crystal; case; method; remark; energy of adsorption of the unreacted species (exothermic taken as negative) [eV]; overall reaction energy ΔE (isolated reactants → isolated products) [eV]
α-cristobalite SiO₂(101) at a hydroxyl coverage of 4.9 nm⁻² (one OH per silanol Si); "reaction O-SiH(NMe2)(OH)* + H2O → O-SiH(OH)2* + HNMe2 (co-reactant's ligand exchange; following O-H* + SiH(NMe2)3 → O-SiH(NMe2)2* + HNMe2 and then O-SiH(NMe2)2* + H2O → O-SiH(NMe2)(OH)* + HNMe2; the grafted Si is bonded to one O of the surface), simulation cell of area 1.63 nm²"; HSE06-D3(BJ)//r2SCAN+rVV10 with a CCSD(T) cluster correction; not checked against measurements; -0.84; 0.02